Calculated properties

Q: What does SevenNet-0 (machine-learned potential) give for orthorhombic Ag3S2Se2V in Cmm2, orthorhombic?
A: The mean atomic volume is 29 Å³/atom.